Simulation summary

## MgInAlO4 [R3m], +2% uniaxial strain along [0001], other dimensions held
r²SCAN results
energy relative to the unstrained cell: 3.527 meV/atom
uniaxial stress, positive in tension: 5.420 GPa

## SnGe5Si2 [Cmm2]
PET-OMAD-S (machine-learned potential) results
lowest optical phonon at the zone centre (negative if imaginary): 62.52 cm⁻¹

## ScCN₂F [Cmcm]
GGA-PBEsol results
mean electron effective mass: 0.54 m_e

## Zn₃STe₂ [P6₃mc]
LDA results
remark: doubtful: the gap is so narrow that the bands may be inverted
mean electron effective mass: 0.11 m_e

## Ga₂BSb₃ [Imm2]
HSE06 results
computed smallest direct gap: 0.844 eV

## Ta₃Nb₃As₃Sb₂P [C2], at 4 GPa
r²SCAN results
lowest optical phonon at the zone centre (negative if imaginary): 85.35 cm⁻¹

## Ba₃Sn₂O₇ [Cmmm]
r²SCAN results
hole mass (harmonic mean over directions): 1.294 m_e

## Ca2Au2CoNiP4 [C222]
rVV10 results
net magnetic moment: 0.10 μB/atom